First-principles data

orthorhombic B2Fe in Pnma, 10 GPa; DFT-HSE06; calculated electronic band gap 1.22 eV
tetragonal FeGa2S4 in P-42m, keeping the FeGa2Se4 lattice; SCAN+rVV10; magnetization M 0.57 Bohr magnetons per atom
monoclinic Ga2Se2Te2Zn in C2; N12; mean atomic volume 27.2 Å^3/atom
AlTlBi2 in I-42d; MS-B86bl; mean atomic volume 36.8 Å^3/atom